Calculated properties

DFT-LDA gives orthorhombic TiO3 in Cmcm a computed direct band gap of 2.234 eV.
r2SCAN meta-GGA predicts that tetragonal NbHf2Ge2 in P4/mbm has an electronic DOS in a window of about ±0.2 eV centered on the Fermi energy of 0.401 states/eV per atom.
HSEsol gives monoclinic Mg5CaSe6 in C2/m (ε_biax = +1.6% in the (100) plane, all other strains zero) a computed direct band gap of 3.040 eV.
HISS gives PbBiAsSe5 in P-1 a computed energy gap of 1.9 eV.
r²SCAN+D3(BJ) predicts that C20H16 in P-1 (at 3 GPa) (remark: doubtful: the cell isn't fully relaxed) has a direction-averaged hole mass mh (harmonic mean) of 2.593 mₑ.
r²SCAN+rVV10 gives Ni2CuAuSe8 in C2/m an electronic DOS in a window of about ±0.4 eV centered on the Fermi energy of 0.464 states/eV per atom.
MS1 predicts that hexagonal Ti3C2Si in P63/mmc has an electronic DOS in a window of about ±0.4 eV centered on the Fermi energy of 0.297 states/eV per atom.
r²SCAN+rVV10 predicts that Pt3S2Se2Te2 in P3m1 (-1.5% uniaxial strain along [11-20]) has a cell volume per atom of 22 A^3/atom.
AM05 gives orthorhombic ordered In0.75Al0.25Sn in Cmmm (remark: doubtful: it includes the strain energy of another functional's geometry) a formation enthalpy of 0.1 eV atom⁻¹.
PET-OMat-S (machine-learned potential) predicts that tetragonal TiCdN2 in I41/amd has a formation enthalpy of -0.4 eV atom⁻¹.
TM gives rhombohedral LuLiS2 in R-3m (biaxially strained by -3% in the (0001) plane) an electron effective mass m* of 0.39 mₑ.
DFT-LDA predicts that hexagonal CuSrAs in P63/mmc has a computed energy gap of 0.0 eV.
r2SCAN meta-GGA predicts that Pb3SnO in Pm-3m has a formation enthalpy of -0.3 eV atom⁻¹.
MS-PBEl predicts that tetragonal Pd2PtFeMn2 in P4mm (remark: not the ground state) has a reflectivity at 589 nm of 55.30 %, a refractive index at 589 nm of 2.422, a k at 589 nm of 3.157, a refractive index at 193 nm of 1.084 and a k at 193 nm of 1.769.
MACE-MPA-0 (machine-learned potential) predicts that Li2RhO3 in Immm has a cell volume per atom of 9 A^3/atom.
r²SCAN+D3(BJ) gives NaLiV2Se3S in C2/m an electron effective mass m* of 0.90 mₑ.
DFT (PBEsol) gives orthorhombic FeMgLiO3 in Imm2 (uniaxially strained by -1.5% along [001]) (remark: doubtful: it relaxed to a cell whose proportions differ from the given one's by over 8%) a direction-averaged hole mass mh (harmonic mean) of 1.531 mₑ, a largest single-site spin moment (m_max) of 3.805 μ_B, a strain energy per atom of 1.500 meV per atom and a σ (uniaxial, tension positive) of -3.356 GPa.
r2SCAN meta-GGA gives tetragonal CuCoRuTi3 in I4/mmm (I4/mmm-ordered, unlike-pair fraction 80%) an electronic DOS in a window of about ±0.4 eV centered on the Fermi energy of 0.752 states/eV per atom, a spin polarization near EF of 19.63 % and a largest single-site spin moment (m_max) of 1.297 μ_B.
TM predicts that rhombohedral ordered Sn0.4Si0.2Ge0.4 in R3m (biaxially strained by +1.2% in the (0001) plane) has an electronic DOS in a window of about ±0.2 eV centered on the Fermi energy of 0.087 states/eV per atom.
AM05 predicts that trigonal Ga2Cu2YBa in P-3m1 has a cell volume per atom of 22 A^3/atom.
TPSS gives trigonal Zn3Rh2MgSi2 in P3m1 (remark: doubtful: it includes the strain energy of another functional's geometry) a formation enthalpy of -0.4 eV atom⁻¹.
r2SCAN meta-GGA predicts that orthorhombic Ti3Zr3C2N4 in Pmm2 (uniaxially strained by -2.4% along [010]) has a maximum first-shell bond length around nitrogen of 2.315 Å and a mean lateral strain ε_lat of 0.510 %.
DFT (PBEsol) gives monoclinic CrGeF4 in C2/c (pressure: 3 GPa) (remark: doubtful: two programs disagree under PBEsol) a largest single-site spin moment (m_max) of 3.191 μ_B.
LDA+SOC gives tetragonal O in P42/mnm (pressure: 1.5 GPa) a largest single-site spin moment (m_max) of 0.801 μ_B and a maximum absolute local orbital moment of 0.001 μ_B.
DFT (PBEsol) gives monoclinic CaS2O5 in C2/c a formation enthalpy of -1.8 eV atom⁻¹.
r2SCAN meta-GGA predicts that hexagonal ZrSi2 in P6222 has a length of lattice vector a of 5.006 Å, a lattice constant c of 6.895 Å, a D_calc of 4.907 g/cm³ and an average distance from each atom to its closest neighbor of 2.693 Å. In the lab, ZrSi2 (phase not stated) shows a density of 4.88 g/cm³ (orthorhombic).
DFT (PBEsol) predicts that trigonal Nb2SrBa3O9 in P-3m1 (strained +6.75% in shear between [0001] and [11-20]) has a computed energy gap of 2.9 eV.
HSE12s gives Ba4ZnCuF12 in C2/m a largest single-site spin moment (m_max) of 0.873 μ_B.
HSE06+D3(BJ) predicts that trigonal PtSn2S6 in P-3m1 has a computed direct band gap of 2.354 eV and a direction-averaged hole mass mh (harmonic mean) of 1.312 mₑ.
WC gives Cr2Ru3Al in P4/mmm a formation enthalpy of -0.1 eV atom⁻¹.
HSE06 hybrid DFT predicts that trigonal Y4SnS7 in P-3m1 has a computed energy gap of 2.1 eV.
r2SCAN meta-GGA gives hexagonal BiIn2Ni3 in P6/mmm (P6/mmm-ordered, unlike-pair fraction 67%) a D_calc of 9.619 g/cm³ and an average distance from each atom to its closest neighbor of 2.657 Å.